First-principles data

According to transition-state theory on ωB97M-V//r²SCAN+rVV10, the reaction O-H* + Ru(tmm)(CO)3 → O-Ru(CO)3(tmm·H)* (Ru(tmm)(CO)3 = tricarbonyl(trimethylenemethane)ruthenium) at a full inhibitor layer of butanoic acid (bound by nPrCOOH + OH* → C4H7O2* + H2O; 0.7 per nm²) on methylated amorphous SiO2 (a model of SiOCH), with 2.8 Si-CH3 and 1.4 OH per nm² (1.45 nm² cell, gas at 10 Pa) (remark: not checked against measurements; one patch of a glass that a learned potential made; the slab may have a lower form; with estimated vibrations) has a base-10 logarithm of the unimolecular rate constant from the adsorbed state in s⁻¹ at 250 °C of -13.2.